Crystal  Space group  Case  Method  Remark  Result
In₄PAsSb₂  Pmm2  neutral V_Sb defect (site 2 of 2), supercell of 32 atoms  DFT (PBEsol)  -  calculated ε(lowest unoccupied) − ε(highest occupied) 0.000 eV
In5GaP6  P-4m2  neutral In vacancy (site 3 of 3), 24-atom cell  HSEsol  -  calculated ε(lowest unoccupied) − ε(highest occupied) 0.000 eV
SnPtS₂Te₂  Cm  Br_Te defect (site 3 of 3), 1 out of 8  SCAN  -  calculated ε(lowest unoccupied) − ε(highest occupied) 0.000 eV
CdZn₅O₆  P3m1  -  DFT (PBEsol)  -  calculated ε(lowest unoccupied) − ε(highest occupied) 0.169 eV
Ga4TeSeS2  P3m1  -  PBE+D3(BJ)  -  calculated ε(lowest unoccupied) − ε(highest occupied) 0.055 eV
GeSi₃  R3  neutral V_Si defect (site 3 of 5), supercell of 24 atoms  hybrid DFT (HSE06)  doubtful: the moment doesn't fit the electron count, so bands are partly filled on this k-mesh  calculated ε(lowest unoccupied) − ε(highest occupied) 0.000 eV; total spin magnetic moment of the cell 1.248 μ_B; maximum site-projected spin moment 0.202 μ_B
YTaO₄  I4̄m2  neutral V_O defect (next to 1 Ta and 2 Y), supercell of 30 atoms  B3LYP  -  calculated ε(lowest unoccupied) − ε(highest occupied) 0.000 eV
BiAs  R3m  neutral Bi_As defect, supercell of 32 atoms  hybrid DFT (HSE06)  -  calculated ε(lowest unoccupied) − ε(highest occupied) 0.000 eV
molybdenite (MoS₂)  P6₃/mmc  neutral V_Mo defect, supercell of 24 atoms  hybrid DFT (HSE06)  doubtful: the moment doesn't fit the electron count, so bands are partly filled on this k-mesh  calculated ε(lowest unoccupied) − ε(highest occupied) 0.000 eV; total spin magnetic moment of the cell 1.5 μ_B; maximum site-projected spin moment 0.182 μ_B
MgHg₃ZnTe₅  Imm2  neutral Zn_Hg defect (site 3 of 3), supercell of 30 atoms  DFT (PBEsol)  -  calculated ε(lowest unoccupied) − ε(highest occupied) 0.163 eV
SnGe2SiO8  C2/m  Cl substituting for O (next to 2 Ge and 1 Si), 12.5% Cl  mBJ  -  calculated ε(lowest unoccupied) − ε(highest occupied) 0.000 eV
SnGeSeTe  Pmn21  Sb substituting for Te, 25% Sb  WC  -  calculated ε(lowest unoccupied) − ε(highest occupied) 0.000 eV
Ga₄Se₃S  P3m1  neutral V_S defect, supercell of 32 atoms  hybrid DFT (HSE06)  -  calculated ε(lowest unoccupied) − ε(highest occupied) 0.815 eV
TiSSe  -  nanosheet  DFT (LDA)  -  calculated ε(lowest unoccupied) − ε(highest occupied) 0.000 eV
CrSiTe₃  R3̄  neutral Crᵢ defect, supercell of 30 atoms  DFT (LDA)  doubtful: the moment doesn't fit the electron count, so bands are partly filled on this k-mesh  calculated ε(lowest unoccupied) − ε(highest occupied) 0.000 eV
SnSSe  C2  Sb_Sn defect (next to 2 S and 4 Se), 1 out of 8  MS2  -  calculated ε(lowest unoccupied) − ε(highest occupied) 0.000 eV